O interstitial near the o-Hf0.5Zr0.5O2(100)/a-Al2O3 interface (4.7 Å into the orthorhombic Hf0.5Zr0.5O2 from interface 2, bonded to 1 Hf + 2 Zr at charge 0, bonded to 2 Hf + 2 Zr at charge -2) was studied in TASK (remark: one site in one model; a metastable level in HSE06; the defect moves or rebonds away from this site; its depth differs with its charge; the same calculation in HSE06 missed its lab check), where its transition level above valence band of orthorhombic Hf0.5Zr0.5O2 (0/-1) equals 1.99 eV and its transition level above valence band of orthorhombic Hf0.5Zr0.5O2 (-1/-2) equals 1.12 eV.
Within TASK, an O vacancy with 2 Al in place of Hf and Zr beside it near the interface of orthorhombic Hf0.5Zr0.5O2(100) on amorphous SiO2 (at a depth of 0.3 Å in orthorhombic Hf0.5Zr0.5O2, measured from interface 1) (remark: one site in one model; a metastable level in HSE06; involves a charge at which the stack's own anions bond to each other; the same calculation in HSE06 missed its lab check) is found to have a transition level above valence band of orthorhombic Hf0.5Zr0.5O2 (+2/+1) of 1.13 eV.